Calculated properties

[r2SCAN+rVV10] ordered Cd0.5Zn0.5Sb2 (space group No. 19): formation energy = 0.0 eV/atom
[r2SCAN with independent particles and HSE06's gap, where absorption reaches 1 per μm] GaInTlI3 (space group No. 11), gap: HSE06, wavelength: 589, thickness: 500 (remark: by direct transitions alone, 0.21 eV above the indirect gap): threshold energy hν for an absorption coefficient of 1 per micron = 2.22 eV